First-principles data

r2SCAN+rVV10 run on CoCp2 adsorbed on hydroxylated rutile SnO2(110), with 4.7 terminal OH and 4.7 bridging OH per nm², intact molecule, surface coverage 0.78 nm^-2 (remark: a self-trapped state could be lower; the gap nearly closes, so it's sensitive to the cell and method) finished: non-local dispersion part of the adsorption energy = -0.54 eV
r2SCAN+rVV10 run on SiH4 on clean Ru(0001), coverage 0.99 per nm², reacted: split into SiH (on Ru) and 3 × H (on Ru), 3 Si-H bonds opened finished: non-local dispersion part of the adsorption energy = -0.33 eV